Computed values

Q: What does r2SCAN+rVV10 give for P42/nmc Hf₀.₅Zr₀.₅O₂ containing 6.25 cation% W and compensating cation vacancies on 3.12% of the cation sites (zero stress, one Zr₁₅Hf₁₄W₂O₆₄ special quasirandom structure (SQS)) (remark: the tetragonal cell is distorted, and is tetragonal only on average)?
A: The effective CN of O is 3.0 and the average length of bonds to O is 2.103 Å.

Task: estimate the r2SCAN+rVV10 result for tetragonal (P42/nmc) Hf0.5Zr0.5O2 with Y on 12.5% of the cation sites and compensating vacancies on 3.12% of the O sites (clamped to the polar phase's (111) plane at -2% biaxial strain, in its own lowest orientation, one quasi-random Hf14Zr14Y4O62 cell).
Answer: effective CN of O 3.5 and average length of bonds to O 2.161 Å